Relaxed structures from a DFT study of Si on P's site at the Al core of the 30° Shockley partial in AlP (F-43m)

They can include metastable forms and reference structures, such as a clean host or a free molecule. Learned potentials proposed many of the starting structures, and made any amorphous part.

The defect in the dipole's cell (Al288P287Si, charge -1), relaxed in r2SCAN:
576
Lattice="20.7067 -18.9869 0.9243 19.6401 18.9869 -0.847 0 0 15.4947" pbc="T T T"
P 12.063 9.063 -0.368
Al 14.31 9.86 -0.264
Al 27.746 9.882 -0.293
P 14.33 12.244 -0.256
P 16.602 5.915 -0.204
P 23.325 5.917 -0.156
Al 18.84 6.702 -0.166
Al 25.548 6.714 -0.199
P 18.816 9.073 -0.188
P 25.522 9.076 -0.217
Al 21.055 9.862 -0.175
P 21.057 12.232 -0.15
Al 16.58 13.033 -0.177
Al 23.294 13.027 -0.171
P 21.169 2.755 -0.079
Al 23.388 3.55 -0.087
P 16.625 15.411 -0.113
P 23.316 15.394 -0.1
Al 18.879 16.207 -0.07
Al 21.303 0.387 0.042
Al 12.554 -2.814 0.244
Al 25.928 -2.777 0.24
P 28.287 -6.719 0.373
Al 10.369 -6.078 0.444
P 10.4 -3.762 0.447
P 30.549 -3.492 0.382
Al 30.533 -5.895 0.46
P 8.105 -6.756 0.579
Al 5.902 -2.778 0.699
Al 32.819 -2.712 0.741
P 5.951 -0.407 0.901
Al 3.786 0.414 0.937
P 39.705 -0.401 0.983
Al 37.491 0.403 1.008
P 32.953 -0.338 1.073
P 4.082 2.776 1.159
Al 6.376 3.508 1.246
P 6.421 5.896 1.33
Al 33.3 3.641 1.415
P 33.347 5.994 1.463
Al 8.682 6.661 1.49
Al 10.938 9.879 1.546
P 9.263 -0.614 1.615
P 11.033 2.697 1.592
P 31.074 2.935 1.606
P 13.217 5.906 1.639
Al 28.874 6.784 1.64
P 28.87 9.13 1.633
Al 13.269 3.527 1.71
P 26.67 5.934 1.736
Al 15.46 6.698 1.716
P 15.446 9.075 1.685
Al 17.689 9.865 1.742
Al 24.409 9.867 1.729
P 17.812 2.76 1.822
Al 20.04 3.547 1.848
Al 26.719 3.567 1.815
P 19.974 5.917 1.78
Al 22.206 6.706 1.781
P 22.177 9.074 1.759
P 17.7 12.241 1.762
P 24.405 12.231 1.751
Al 19.943 13.03 1.79
P 28.985 -0.425 1.921
Al 11.379 0.352 1.919
P 24.508 2.757 1.861
P 19.981 15.403 1.857
Al 22.222 16.208 1.85
P 15.766 -0.404 1.979
P 22.415 -0.41 2.002
Al 17.971 0.394 1.968
Al 24.625 0.389 1.999
P 18.064 -16.214 2.098
Al 20.305 -15.414 2.072
P 20.328 -3.561 2.109
Al 15.864 -2.77 2.112
Al 22.557 -2.778 2.12
P 20.38 -13.041 2.154
Al 22.626 -12.254 2.17
Al 15.939 -12.225 2.218
P 15.941 -9.862 2.248
P 22.649 -9.88 2.197
Al 18.173 -9.08 2.2
Al 24.897 -9.106 2.247
P 18.151 -6.713 2.187
P 24.887 -6.73 2.218
Al 13.687 -5.946 2.248
Al 20.383 -5.93 2.171
P 13.659 -3.583 2.19
P 27.086 -3.57 2.205
Al 29.322 -2.75 2.25
Al 31.045 0.649 2.168
Al 27.131 -5.944 2.288
Al 9.254 -2.905 2.321
P 29.406 -9.928 2.375
Al 11.481 -9.127 2.368
P 11.482 -6.787 2.38
P 31.663 -6.711 2.423
Al 6.996 -5.962 2.534
Al 33.921 -5.94 2.598
P 7.008 -3.603 2.593
P 33.969 -3.56 2.661
Al 36.24 -2.78 2.766
P 2.661 -0.403 2.835
Al 7.299 0.314 2.779
Al 0.471 0.407 2.872
P 36.438 -0.41 2.953
Al 34.228 0.378 3.005
P 7.556 2.681 3.166
P 34.383 2.762 3.297
Al 32.236 6.774 3.423
Al 9.837 3.438 3.479
P 9.821 5.845 3.45
P 12.066 9.072 3.504
Al 30.032 3.688 3.594
P 29.997 6.035 3.561
Al 12.062 6.679 3.554
Al 14.315 9.861 3.611
Al 27.753 9.891 3.589
P 14.336 12.243 3.621
P 14.428 2.755 3.683
P 27.861 2.76 3.733
Al 16.662 3.546 3.738
P 16.603 5.918 3.668
P 23.33 5.919 3.722
Al 18.84 6.705 3.707
Al 25.556 6.719 3.678
P 18.818 9.078 3.683
P 25.528 9.083 3.66
Al 21.056 9.869 3.696
P 21.062 12.239 3.718
Al 16.587 13.029 3.704
Al 23.299 13.037 3.697
P 21.171 2.757 3.801
Al 23.393 3.549 3.793
P 16.641 15.404 3.778
P 23.334 15.405 3.758
Al 18.894 16.205 3.814
P 12.413 -0.421 3.925
P 19.083 -0.399 3.93
P 25.755 -0.41 3.95
Al 14.609 0.388 3.884
Al 21.303 0.389 3.93
Al 27.971 0.375 3.902
P 21.411 -16.208 3.997
Al 23.671 -15.416 4.019
Al 19.197 -2.767 4.036
Al 16.967 -15.416 4.053
P 17.037 -13.041 4.136
P 23.745 -13.041 4.104
Al 19.273 -12.249 4.102
P 19.289 -9.876 4.132
Al 21.528 -9.091 4.132
P 21.513 -6.719 4.114
Al 17.027 -5.921 4.124
Al 23.754 -5.939 4.142
P 16.974 -3.554 4.064
P 23.702 -3.568 4.074
Al 12.516 -2.786 4.107
Al 25.939 -2.775 4.116
Al 26.007 -12.28 4.178
P 26.033 -9.894 4.192
Al 14.823 -9.073 4.195
P 14.801 -6.711 4.189
P 28.296 -6.714 4.243
P 30.568 -3.473 4.237
P 12.595 -9.86 4.302
Al 28.285 -9.109 4.291
Al 10.346 -5.975 4.303
Al 30.54 -5.88 4.329
P 10.331 -3.631 4.281
P 8.108 -6.742 4.454
Al 5.928 -2.759 4.56
Al 32.866 -2.766 4.611
P 6.016 -0.39 4.671
Al 3.831 0.405 4.753
Al 31.135 0.64 4.777
P 39.747 -0.405 4.892
Al 37.542 0.399 4.924
P 33.206 -0.437 4.972
P 4.096 2.772 5.014
Al 6.395 3.495 5.094
P 6.428 5.889 5.187
Al 33.344 3.635 5.265
P 33.364 5.99 5.327
Al 8.686 6.66 5.358
Al 10.939 9.882 5.419
P 11.027 2.707 5.476
P 31.146 2.887 5.497
P 13.216 5.908 5.513
Al 28.895 6.761 5.524
P 28.875 9.12 5.516
P 9.119 -0.534 5.562
Al 13.257 3.529 5.59
P 26.682 5.93 5.609
Al 15.46 6.696 5.59
P 15.451 9.071 5.557
P 22.173 9.078 5.632
Al 17.694 9.863 5.616
Al 24.405 9.873 5.601
P 17.712 12.237 5.638
P 24.401 12.237 5.623
P 17.802 2.762 5.699
P 24.528 2.757 5.734
Al 20.032 3.548 5.721
Al 26.745 3.559 5.662
P 19.969 5.919 5.654
Al 22.201 6.71 5.652
Al 19.955 13.033 5.664
P 20.009 15.404 5.734
Al 22.256 16.212 5.721
P 29.22 -0.356 5.829
Al 11.219 0.343 5.832
Al 17.93 0.394 5.842
Al 20.313 -15.414 5.945
P 15.71 -0.394 5.859
P 22.445 -0.404 5.881
Al 24.668 0.389 5.882
P 18.073 -16.213 5.971
P 20.387 -13.04 6.029
Al 22.633 -12.252 6.044
Al 20.387 -5.926 6.044
P 20.332 -3.556 5.982
Al 15.831 -2.761 5.988
Al 22.563 -2.773 5.992
Al 15.95 -12.222 6.087
P 15.946 -9.858 6.119
P 22.657 -9.876 6.07
Al 18.178 -9.076 6.073
Al 24.905 -9.097 6.116
P 18.154 -6.709 6.059
P 24.903 -6.718 6.089
Al 13.665 -5.917 6.124
P 13.615 -3.553 6.068
P 27.128 -3.546 6.073
Al 29.373 -2.712 6.117
P 29.408 -9.927 6.247
Al 11.461 -9.066 6.244
Al 27.149 -5.927 6.157
Al 9.201 -2.754 6.203
P 11.439 -6.707 6.259
P 31.663 -6.707 6.296
Al 6.989 -5.948 6.402
Al 33.927 -5.958 6.482
P 6.999 -3.599 6.461
P 33.981 -3.582 6.553
Al 7.263 0.361 6.616
Al 36.246 -2.78 6.65
P 2.764 -0.4 6.707
Al 0.559 0.403 6.751
P 36.45 -0.406 6.861
Al 34.257 0.441 6.89
P 7.528 2.719 7.049
P 34.41 2.8 7.179
Al 9.817 3.447 7.347
P 9.815 5.851 7.327
Al 32.24 6.77 7.278
P 30.026 5.954 7.438
Al 12.059 6.675 7.428
P 12.066 9.067 7.376
Al 30.057 3.582 7.471
P 16.597 5.917 7.545
Al 25.553 6.722 7.541
P 25.527 9.089 7.529
Al 14.319 9.846 7.485
Al 27.75 9.91 7.453
P 14.346 12.221 7.495
P 14.415 2.755 7.561
P 27.86 2.775 7.614
Al 16.651 3.544 7.615
P 23.328 5.922 7.59
Al 18.836 6.706 7.582
P 18.817 9.078 7.56
Al 21.055 9.872 7.571
P 21.066 12.243 7.597
Al 16.593 13.021 7.577
Al 23.305 13.042 7.575
P 23.349 15.412 7.644
P 21.169 2.758 7.668
Al 23.392 3.553 7.653
P 16.653 15.396 7.652
Al 18.91 16.201 7.686
P 12.328 -0.401 7.838
P 19.074 -0.399 7.786
P 25.861 -0.397 7.821
Al 14.546 0.388 7.777
Al 21.295 0.389 7.787
Al 28.097 0.423 7.764
P 21.435 -16.209 7.865
Al 16.998 -15.404 7.932
Al 23.691 -15.422 7.882
P 16.965 -3.554 7.927
P 23.719 -3.557 7.941
Al 19.189 -2.767 7.902
P 17.05 -13.032 8.008
P 23.754 -13.045 7.975
Al 26.013 -12.278 8.038
Al 19.285 -12.243 7.975
P 19.298 -9.871 8.003
Al 21.536 -9.086 8.004
P 21.522 -6.713 7.984
Al 17.021 -5.92 7.991
Al 23.763 -5.932 8.011
Al 12.471 -2.759 8
Al 25.96 -2.769 7.977
P 26.036 -9.892 8.06
Al 14.82 -9.072 8.061
P 14.793 -6.709 8.051
P 28.297 -6.714 8.116
P 30.565 -3.476 8.123
P 12.588 -9.857 8.155
Al 28.287 -9.109 8.162
Al 10.309 -5.882 8.199
Al 30.541 -5.884 8.206
P 10.252 -3.514 8.203
P 8.098 -6.722 8.327
Al 5.953 -2.768 8.438
Al 32.86 -2.776 8.487
P 6.131 -0.4 8.574
Al 3.918 0.398 8.65
P 33.135 -0.407 8.77
P 39.804 -0.411 8.753
Al 37.608 0.401 8.786
P 4.099 2.772 8.893
Al 6.375 3.536 8.965
P 6.42 5.918 9.062
Al 33.36 3.647 9.152
P 33.362 5.997 9.191
Al 8.684 6.664 9.235
Al 10.938 9.872 9.292
P 10.997 2.695 9.351
P 31.162 2.839 9.44
P 13.208 5.898 9.391
Al 28.888 6.769 9.358
P 15.445 9.069 9.44
P 28.872 9.125 9.368
Al 13.238 3.514 9.467
Al 26.723 3.57 9.534
P 19.967 5.918 9.526
P 26.677 5.937 9.473
Al 15.452 6.692 9.468
Al 22.199 6.71 9.522
P 22.174 9.078 9.505
Al 17.689 9.862 9.493
Al 24.405 9.875 9.472
P 17.708 12.237 9.518
P 24.404 12.24 9.501
Al 19.953 13.032 9.541
P 17.799 2.759 9.569
P 24.516 2.757 9.595
Al 20.029 3.548 9.589
P 20.007 15.405 9.616
Al 22.255 16.214 9.602
P 15.715 -0.4 9.716
P 22.447 -0.406 9.727
Al 17.931 0.391 9.701
Al 24.668 0.389 9.713
P 18.102 -16.21 9.846
Al 20.339 -15.414 9.817
P 20.335 -3.557 9.845
P 29.197 -0.387 9.798
Al 11.192 0.344 9.804
P 20.397 -13.039 9.902
Al 22.641 -12.254 9.914
P 22.658 -9.878 9.942
Al 18.18 -9.076 9.941
P 18.156 -6.709 9.923
Al 20.389 -5.926 9.912
P 13.611 -3.561 9.929
P 27.108 -3.557 9.948
Al 15.827 -2.765 9.854
Al 22.567 -2.774 9.856
Al 31.355 0.541 9.938
Al 15.955 -12.221 9.957
P 15.947 -9.859 9.984
Al 24.905 -9.102 9.987
P 24.896 -6.723 9.962
Al 13.665 -5.922 9.991
Al 27.142 -5.939 10.03
Al 29.356 -2.767 10.018
P 29.405 -9.927 10.123
Al 11.46 -9.067 10.097
P 11.437 -6.707 10.108
P 31.66 -6.722 10.169
Al 33.926 -5.977 10.345
Al 6.993 -5.943 10.286
Al 9.22 -2.744 10.252
P 7.008 -3.591 10.36
P 33.976 -3.613 10.412
Al 36.239 -2.802 10.518
P 2.772 -0.397 10.581
Al 0.556 0.399 10.637
Al 7.224 0.388 10.573
P 36.509 -0.431 10.7
Al 34.365 0.456 10.667
P 9.305 -0.503 10.83
P 7.489 2.753 10.918
P 34.449 2.814 11.039
Al 32.242 6.773 11.142
Al 9.79 3.435 11.222
P 9.809 5.844 11.204
Al 29.993 3.692 11.316
P 29.999 6.03 11.293
Al 12.053 6.669 11.305
P 12.062 9.064 11.254
Al 27.749 9.893 11.32
P 14.418 2.741 11.434
P 16.597 5.913 11.419
Al 25.548 6.722 11.41
P 18.816 9.073 11.434
P 25.524 9.085 11.399
Al 14.311 9.855 11.366
Al 21.054 9.866 11.445
P 14.332 12.237 11.381
P 21.165 2.756 11.535
P 27.83 2.78 11.48
Al 16.651 3.541 11.489
Al 23.383 3.552 11.52
P 23.325 5.92 11.459
Al 18.835 6.701 11.456
P 21.062 12.237 11.472
Al 16.583 13.025 11.455
Al 23.299 13.035 11.451
P 16.635 15.402 11.534
P 23.336 15.405 11.525
P 19.086 -0.402 11.641
Al 21.3 0.388 11.641
Al 27.954 0.413 11.65
Al 18.892 16.204 11.562
P 12.431 -0.426 11.743
P 25.761 -0.414 11.684
Al 14.621 0.374 11.669
P 21.432 -16.213 11.75
Al 17.026 -15.384 11.8
Al 23.688 -15.427 11.762
Al 19.292 -12.236 11.847
P 16.975 -3.56 11.787
P 23.705 -3.566 11.815
Al 19.196 -2.769 11.767
P 17.057 -13.017 11.881
P 23.749 -13.05 11.851
Al 26.004 -12.278 11.919
P 19.297 -9.867 11.875
P 26.024 -9.897 11.938
Al 14.825 -9.077 11.928
Al 21.536 -9.087 11.876
P 14.802 -6.718 11.912
P 21.517 -6.715 11.857
Al 17.027 -5.925 11.858
Al 23.757 -5.94 11.886
Al 12.513 -2.784 11.889
Al 25.943 -2.782 11.856
P 12.594 -9.864 12.007
Al 28.275 -9.125 12.039
P 28.27 -6.738 11.993
P 30.508 -3.553 12
Al 10.344 -5.974 12.095
Al 30.514 -5.936 12.082
P 10.324 -3.632 12.137
P 8.105 -6.742 12.2
Al 5.933 -2.77 12.32
Al 32.776 -2.813 12.301
Si 32.904 -0.38 12.402
P 6.058 -0.398 12.493
P 39.748 -0.404 12.631
Al 3.864 0.402 12.557
Al 37.534 0.403 12.686
P 4.086 2.774 12.781
Al 6.362 3.54 12.85
P 6.415 5.919 12.946
Al 33.355 3.644 13.006
P 33.354 5.996 13.06
Al 8.681 6.664 13.109
Al 31.011 0.71 13.22
P 10.975 2.651 13.222
Al 28.87 6.78 13.246
P 28.869 9.126 13.245
Al 10.938 9.874 13.17
P 31.092 2.999 13.273
Al 13.23 3.486 13.336
P 13.199 5.876 13.264
P 26.664 5.94 13.345
Al 15.446 6.681 13.341
P 15.441 9.06 13.311
Al 24.404 9.862 13.347
P 17.812 2.759 13.44
Al 26.698 3.577 13.408
P 19.972 5.916 13.399
Al 22.202 6.705 13.397
P 22.172 9.072 13.379
Al 17.686 9.855 13.366
P 17.703 12.23 13.389
P 24.396 12.224 13.376
Al 19.946 13.026 13.414
P 24.495 2.758 13.467
Al 20.039 3.548 13.464
P 19.991 15.398 13.485
Al 22.233 16.208 13.475
P 15.795 -0.411 13.59
P 22.407 -0.412 13.6
P 29.045 -0.396 13.645
Al 11.17 0.293 13.644
Al 17.987 0.394 13.577
Al 24.612 0.391 13.594
P 18.083 -16.209 13.73
Al 20.325 -15.415 13.698
P 20.326 -3.561 13.719
Al 15.867 -2.777 13.728
Al 22.556 -2.779 13.732
P 20.389 -13.04 13.778
Al 22.634 -12.255 13.79
Al 15.948 -12.22 13.83
P 22.653 -9.88 13.818
Al 18.176 -9.078 13.815
P 18.151 -6.712 13.798
P 24.89 -6.726 13.84
Al 20.384 -5.93 13.786
P 13.663 -3.593 13.8
P 27.098 -3.557 13.83
P 15.942 -9.859 13.858
Al 24.9 -9.105 13.868
Al 13.691 -5.952 13.864
Al 27.135 -5.941 13.91
Al 29.349 -2.768 13.89
P 29.404 -9.927 13.998
Al 11.48 -9.131 13.972
P 11.484 -6.794 13.979
P 31.658 -6.719 14.048
Al 9.217 -2.907 14.127
Al 6.986 -5.977 14.156
Al 33.909 -5.927 14.225
P 6.979 -3.624 14.235
P 33.93 -3.538 14.286
Al 36.199 -2.765 14.381
P 2.713 -0.402 14.46
Al 0.516 0.403 14.502
Al 7.091 0.384 14.501
P 36.289 -0.38 14.557
Al 34.053 0.49 14.605
P 9.195 -0.607 14.806
P 7.494 2.732 14.796
P 34.376 2.823 14.937
Al 32.24 6.754 15.032
Al 9.803 3.435 15.097
P 9.809 5.841 15.076
Al 29.956 3.705 15.225
P 29.986 6.042 15.175
Al 12.055 6.669 15.175
P 14.433 2.745 15.301
P 27.798 2.79 15.348
Al 16.665 3.544 15.358
P 12.507 -0.449 15.518
P 19.093 -0.403 15.538
Al 14.676 0.382 15.501
Al 27.887 0.428 15.522
P 21.423 -16.21 15.627
Al 23.677 -15.417 15.644
P 25.706 -0.412 15.551
Al 16.977 -15.4 15.678
P 23.746 -13.043 15.728
Al 19.274 -12.244 15.721
P 21.508 -6.719 15.733
Al 17.033 -5.929 15.74
P 16.986 -3.564 15.676
P 23.693 -3.57 15.691
Al 19.204 -2.771 15.651
P 17.035 -13.029 15.756
Al 26.006 -12.279 15.804
P 19.287 -9.873 15.751
P 26.03 -9.895 15.817
Al 14.825 -9.085 15.811
Al 21.527 -9.091 15.752
P 14.809 -6.725 15.8
Al 23.748 -5.942 15.763
P 12.599 -9.884 15.901
Al 28.281 -9.112 15.913
